First-principles data

According to r2SCAN, a Ga atom (bonded to 4 O; 3.50 Å from the defect) at interstitial H (charge -1; as H on metal; nearest metals Zn at 1.7 Å, In at 1.9 Å, In at 3.4 Å, Zn at 3.5 Å and Ga at 3.5 Å) in amorphous InGaZnO4 of low density (4.75 g/cm³) (remark: not checked against measurements; a learned potential made the glass; usually not the lowest form at this charge; includes a lasting rearrangement of the glass; without the cell's charged background, about 0.2 eV higher per unit of positive charge; with the core hole its sign may differ) has an initial-state contribution to the Ga 1s binding energy shift from the average over Ga atoms in the defect-free film of -0.17 eV and a ΔE$_{B}$(Ga 1s, initial state) with respect to the same site in the defect-free cell of -0.16 eV.